DFT results

Crystal  Symmetry  Method  ρ_calc [g/cm3]  Energy above the lowest-energy combination of other phases [meV per atom]  Cohesive energy Ec [eV/atom]  experiment
tungsten dinitride  Fd-3m  r2SCAN+rVV10  4.59  275  6.25  WN2 (phase not stated): density 7.7 g/cm³ (298 K)